SnSi$_2$O$_6$ (C222, #21), on the lattice of GeSi2O6 | r2SCAN+rVV10 (remark: doubtful) | directionally averaged hole effective mass (harmonic mean): 2.018 m_0
beta-K2CO3 (C2/c), +0.5% uniaxial strain along [010] | HSE06@PBE | calculated E$_g$^dir: 5.878 eV
CdZn2O3 (Cm), +3.6% biaxial strain in the (001) plane, other dimensions held | PBEsol | mean nearest-neighbor separation: 2.041 Å | distance from oxygen to the closest atom in its first coordination shell: 1.964 Å | longest O–X distance (X = first-shell neighbor): 2.220 Å
TiSn$_2$SSe$_5$ (P3m1, #156), +3% uniaxial strain along [11-20] | rev-vdW-DF2 | V/N: 25 Å³ per atom
Nb$_2$Si$_3$C$_5$ (R3m, #160), at 4 GPa | PBEsol | V/N: 12 Å³ per atom
TiWO$_5$ (titanium tungsten oxide) (Amm2, #38), -2.4% biaxial strain in the (001) plane | PBEsol | unit-cell parameter a: 3.670 Å | b-axis lattice constant: 3.710 Å | unit-cell parameter c: 12.94 Å | density: 5.877 g/cm^3 | mean nearest-neighbor separation: 1.850 Å | distance from oxygen to the closest atom in its first coordination shell: 1.789 Å
bcc molybdenum | TPSS | near-Fermi-level density of states (DOS, window half-width ≈ 0.2 eV): 0.618 states/eV per atom | mean Fermi velocity ⟨v$_F$⟩: 7.963 10⁵ m/s
monoclinic Mo3ReS8 (Pm, #6) | LDA | near-Fermi-level density of states (DOS, window half-width ≈ 0.4 eV): 0.242 states/eV per atom